Calculated properties

formula & symmetry & theory & E_mix (ref. Mg₂CdZnTe₄ and Mg₂CdZnSe₄, both Pmm2) [meV atom⁻¹] \\
\hline
orthorhombic Mg₂CdZnTe₂Se₂ & Pmm2 & LDA & 18.08 \\